First-principles data

HZO (space group Pc), V$_{O}$–Sc$_{Hf}$, on the O site with 2 Hf + 2 Zr neighbours at a mean 2.19 Å, net spin 0 μB at charge -1 and 1 μB at charge -2; r²SCAN (remark: the pair isn't bound at some charges; from an extrapolated curve; such values missed their lab check); relaxation energy (charge -2, from the geometry of charge -1) 0.60 eV; Huang Rhys factor (charge -2, from the geometry of charge -1) 14
alpha-Al2O3 (space group R-3c), Te on O's site, net spin 1 μB at charge +3 and 0 μB at charge +2, in a metastable form at charge +2; r²SCAN (remark: one charge is never the lowest (negative U); such values missed their lab check); relaxation energy (charge +3, from the geometry of charge +2) 1.45 eV; Huang Rhys factor (charge +3, from the geometry of charge +2) 35; effective phonon energy (charge +3, along the +3/+2 configuration coordinate) 33 meV; relaxation energy (charge +2, from the geometry of charge +3) 1.48 eV; Huang Rhys factor (charge +2, from the geometry of charge +3) 40; effective phonon energy (charge +2, along the +3/+2 configuration coordinate) 30 meV
alpha-quartz SiO2 (space group P3221), Al on Si's site next to interstitial H, net spin 1 μB at charge -1 and 0 μB at charge -2; r²SCAN (remark: one charge is never the lowest (negative U); the pair isn't bound at some charges; such values missed their lab check); relaxation energy (charge -1, from the geometry of charge -2) 2.34 eV; relaxation energy (charge -2, from the geometry of charge -1) 2.48 eV
diamond cubic Si (space group Fd-3m), Pt on Si's site next to Sb on Si's site, net spin 0 μB at charge +1 and 1 μB at charge 0; HISS (remark: such values missed their lab check); relaxation energy (charge +1, from the geometry of charge 0) 0.16 eV; Huang Rhys factor (charge +1, from the geometry of charge 0) 8.9; effective phonon energy (charge +1, along the +1/0 configuration coordinate) 18 meV; relaxation energy (charge 0, from the geometry of charge +1) 0.15 eV; Huang Rhys factor (charge 0, from the geometry of charge +1) 8.7; effective phonon energy (charge 0, along the +1/0 configuration coordinate) 18 meV